With PBEsol ΔSCF on r²SCAN+rVV10 geometries, we obtain for a C atom (in C11H10Co2O5; bonded to 3 H and C; one of 3 alike) of the adsorbed product of the step CCTBA → CO* + C11H10Co2O5* (CCTBA dissociates at its Co-C bond) on clean α-Al2O3(0001) (coverage 0.73 per nm²) (remark: not checked against measurements; the product may have lower forms) a core-level C 1s binding-energy shift (relative to C bonded to 3 H and C in gaseous CCTBA) of -0.71 eV. Calculations on a C atom (in C8H13Pt; bonded to H and 2 C, and to 2 W of the surface; one of 2 alike) of reacted Pt(MeCp)Me3 (split into C8H13Pt (on W) and CH3 (on W)) on bare W(110) slab (coverage 0.88 per nm²) with RPBE ΔSCF on r²SCAN+rVV10 geometries (remark: not checked against measurements; other products may be lower) yield a core-level C 1s binding-energy shift (relative to C bonded to H, 2 C and Pt in gaseous Pt(MeCp)Me3, a mean over 4 such atoms, after adding the adsorbate-free surface's work function) of -1.01 eV. Calculations on a C atom (in C7H11Ru; bonded to H, 2 C and Ru) of the adsorbed product of the step O-H* + Ru(EtCp)(dmpd) → O-Ru(dmpd)* + EtCpH (dmpd = 2,4-dimethylpentadienyl) on low-cristobalite SiO2 (101) facet terminated by single silanols at 4.9/nm² (coverage 0.61 per nm²) with r²SCAN ΔSCF on r²SCAN+rVV10 geometries (remark: not checked against measurements; the product may have lower forms) yield a core-level C 1s binding-energy shift (relative to C bonded to H, 2 C and Ru in gaseous Ru(EtCp)(dmpd), C-C 1.43 Å, C-Ru 2.22 Å) of 0.82 eV, an initial-state part of the C 1s shift (relative to C bonded to H, 2 C and Ru in gaseous Ru(EtCp)(dmpd), C-C 1.43 Å, C-Ru 2.22 Å) of 1.16 eV and a final-state (screening) part of the C 1s shift (relative to C bonded to H, 2 C and Ru in gaseous Ru(EtCp)(dmpd), C-C 1.43 Å, C-Ru 2.22 Å) of -0.34 eV. Calculations on a C atom (bonded to H and 2 C; one of 3 alike) of intact adsorbed pyridine on hydroxylated monoclinic HfO2(-111), with 2.3 terminal OH, 2.3 bridging OH and 2.3 H2O per nm² (coverage 0.76 per nm²) with r²SCAN ΔSCF on r²SCAN+rVV10 geometries (remark: not checked against measurements) yield a core-level C 1s binding-energy shift (relative to C bonded to H and 2 C in gaseous pyridine, a mean over 3 such atoms) of -0.16 eV, an initial-state part of the C 1s shift (relative to C bonded to H and 2 C in gaseous pyridine, a mean over 3 such atoms) of 0.94 eV and a final-state (screening) part of the C 1s shift (relative to C bonded to H and 2 C in gaseous pyridine, a mean over 3 such atoms) of -1.10 eV. With r²SCAN ΔSCF on r²SCAN+rVV10 geometries, we obtain for a C atom (bonded to H and 2 C) of intact adsorbed acetylacetone (enol) on unpassivated Si(111) surface in the 2×2 adatom–rest-atom structure (coverage 0.65 per nm²) (remark: not checked against measurements; the real surface's full reconstruction is left out; at best metastable, as a reacted form is lower) a core-level C 1s binding-energy shift (relative to C bonded to H and 2 C in gaseous Hacac) of -1.22 eV, an initial-state part of the C 1s shift (relative to C bonded to H and 2 C in gaseous Hacac) of 0.78 eV and a final-state (screening) part of the C 1s shift (relative to C bonded to H and 2 C in gaseous Hacac) of -2.00 eV. With PBEsol ΔSCF on r²SCAN+rVV10 geometries, we obtain for a C atom (in C6H18N3Sn; bonded to 3 H and N; one of 6 alike) of the adsorbed product of the step O-H* + Sn(NMe2)4 → O-Sn(NMe2)3* + HNMe2 on hydroxylated wurtzite ZnO(10-10), with 3.0 terminal OH, 3.0 bridging OH and 3.0 H2O per nm² (coverage 0.75 per nm²) (remark: not checked against measurements; the product may have lower forms) a core-level C 1s binding-energy shift (relative to C bonded to 3 H and N in gaseous Sn(NMe2)4) of -0.81 eV. Calculations on a C atom (bonded to 3 F and C; C-F 1.34 to 1.35 Å, C-C 1.53 Å) of intact adsorbed hexafluoroacetylacetone (enol) on bare GaAs(110) (coverage 0.74 per nm²) with PBEsol ΔSCF on r²SCAN+rVV10 geometries (remark: not checked against measurements) yield a core-level C 1s binding-energy shift (relative to C bonded to 3 F and C in gaseous Hhfac, 1.32, 1.34, 1.35 and 1.54 Å from its heavy neighbours) of -2.18 eV. Calculations on a C atom (bonded to 2 H and 2 C; one of 2 alike) of intact adsorbed (benzene)(1,3-cyclohexadiene)ruthenium on bare Mo(110) slab (coverage 0.89 per nm²) with r²SCAN ΔSCF on r²SCAN+rVV10 geometries (remark: not checked against measurements; partly dissociated, with a bond stretched by over 18%) yield a core-level C 1s binding-energy shift (relative to C bonded to 2 H and 2 C in gaseous Ru(C6H6)(chd), after adding the adsorbate-free surface's work function) of -0.12 eV, an initial-state part of the C 1s shift (relative to C bonded to 2 H and 2 C in gaseous Ru(C6H6)(chd), after adding the adsorbate-free surface's work function) of 1.85 eV and a final-state (screening) part of the C 1s shift (relative to C bonded to 2 H and 2 C in gaseous Ru(C6H6)(chd), after adding the adsorbate-free surface's work function) of -1.97 eV. Calculations on a C atom (bonded to 3 H and Al; C-Al 1.98 Å) of intact adsorbed AlMe3 on β-Si3N4(10-10) with 4.5 NH2 and 4.5 NH per nm² (coverage 0.76 per nm²) with r²SCAN ΔSCF on r²SCAN+rVV10 geometries (remark: not checked against measurements) yield a core-level C 1s binding-energy shift (relative to C bonded to 3 H and Al in gaseous AlMe3) of -2.15 eV, an initial-state part of the C 1s shift (relative to C bonded to 3 H and Al in gaseous AlMe3) of -1.31 eV and a final-state (screening) part of the C 1s shift (relative to C bonded to 3 H and Al in gaseous AlMe3) of -0.84 eV. With PBEsol ΔSCF on r²SCAN+rVV10 geometries, we obtain for a C atom (bonded to O and Ru, and to Cu of the surface; one of 2 alike) of intact adsorbed RuCpEt(CO)2 on bare Cu(111) slab (coverage 1.14 per nm²) (remark: not checked against measurements) a core-level C 1s binding-energy shift (relative to C bonded to O and Ru in gaseous RuCpEt(CO)2, after adding the adsorbate-free surface's work function) of -1.70 eV. With PBEsol ΔSCF on r²SCAN+rVV10 geometries, we obtain for a C atom (bonded to H, 2 C and Pt, and to Zr of the surface) of intact adsorbed Pt(MeCp)Me3 on monoclinic ZrO2(-111) hydroxylated to 4.5 bridged OH groups/nm² (coverage 0.75 per nm²) (remark: not checked against measurements) a core-level C 1s binding-energy shift (relative to C bonded to H, 2 C and Pt in gaseous Pt(MeCp)Me3, 1.41, 1.43 and 2.33 Å from its heavy neighbours) of -1.11 eV. Calculations on a C atom (bonded to H and 3 F) of intact adsorbed CHF3 on clean anatase-TiO2(101) slab (coverage 0.86 per nm²) with HSE06 ΔSCF on r²SCAN+rVV10 geometries (remark: not checked against measurements) yield a core-level C 1s binding-energy shift (relative to C bonded to H and 3 F in gaseous CHF3) of -1.22 eV. With r²SCAN ΔSCF on r²SCAN+rVV10 geometries, we obtain for a C atom (in a molecule with no bond to the surface; bonded to 2 H and 2 C; one of 2 alike) of intact adsorbed Ru(EtCp)2 on Ru(0001) slab with H adatoms in threefold fcc sites at full monolayer coverage (coverage 0.99 per nm²) (remark: not checked against measurements) a core-level C 1s binding-energy shift (relative to C bonded to 2 H and 2 C in gaseous Ru(EtCp)2, after adding the adsorbate-free surface's work function) of -1.01 eV, an initial-state part of the C 1s shift (relative to C bonded to 2 H and 2 C in gaseous Ru(EtCp)2, after adding the adsorbate-free surface's work function) of 0.28 eV and a final-state (screening) part of the C 1s shift (relative to C bonded to 2 H and 2 C in gaseous Ru(EtCp)2, after adding the adsorbate-free surface's work function) of -1.29 eV. With PBEsol ΔSCF on HSE06 geometries, we obtain for a C atom (bonded to 4 Si at 1.89 to 1.99 Å; 3.0 Å from the defect's centre; 1.9 Å into the 4H-SiC from the interface) at a C vacancy (charge 0; 3.7 Å into the 4H-SiC from the interface) in a stack of SiO2 on 4H-SiC(1-100) (remark: atoms' shifts narrowly missed their lab check; one small model of the interface) a core-level C 1s binding-energy shift (relative to the mean line inside the 4H-SiC without the defect) of 0.29 eV, an initial-state part of the C 1s shift (relative to the mean line inside the 4H-SiC without the defect) of 0.39 eV and a final-state (screening) part of the C 1s shift (relative to the mean line inside the 4H-SiC without the defect) of -0.10 eV. With r²SCAN ΔSCF on r²SCAN+rVV10 geometries, we obtain for a C atom (bonded to O and 2 C, and to Ge of the surface) of intact adsorbed acetone on bare (100)-oriented germanium surface with asymmetric dimers in a primitive (2×2) pattern (coverage 0.78 per nm²) (remark: not checked against measurements) a core-level C 1s binding-energy shift (relative to C bonded to O and 2 C in gaseous acetone) of -3.79 eV, an initial-state part of the C 1s shift (relative to C bonded to O and 2 C in gaseous acetone) of -0.27 eV and a final-state (screening) part of the C 1s shift (relative to C bonded to O and 2 C in gaseous acetone) of -3.52 eV. With PBEsol ΔSCF on r²SCAN+rVV10 geometries, we obtain for a C atom (bonded to 2 F and C, and to Al of the surface; one of 2 alike) of intact adsorbed hexafluorobutadiene on bare Al(111) slab (coverage 0.91 per nm²) (remark: not checked against measurements; at best metastable, as a reacted form is lower) a core-level C 1s binding-energy shift (relative to C bonded to 2 F and C in gaseous C4F6, after adding the adsorbate-free surface's work function) of -4.11 eV. With RPBE ΔSCF on r²SCAN+rVV10 geometries, we obtain for a C atom (in C10H9Co2O4; bonded to 3 H and C; one of 3 alike) of reacted dicobalt hexacarbonyl tert-butylacetylene (split into C10H9Co2O4 (on Ir), 2 × CO (on Ir) and H (on Ir)) on bare Ir(111) slab (coverage 0.63 per nm²) (remark: not checked against measurements; other products may be lower; a charge-transfer final state, so the main line may lie higher) a core-level C 1s binding-energy shift (relative to C bonded to 3 H and C in gaseous CCTBA, after adding the adsorbate-free surface's work function) of -1.39 eV. Calculations on a C atom (in C6H18HfN3; bonded to 3 H and N; one of 6 alike) of the adsorbed product of the step O-H* + Hf(NMe2)4 → O-Hf(NMe2)3* + HNMe2 on 4H-SiC(0001) with each outermost Si capped by one OH (coverage 1.02 per nm²) with PBEsol ΔSCF on r²SCAN+rVV10 geometries (remark: not checked against measurements; an idealized termination; the product may have lower forms) yield a core-level C 1s binding-energy shift (relative to C bonded to 3 H and N in gaseous Hf(NMe2)4, a mean over 8 such atoms) of -0.92 eV.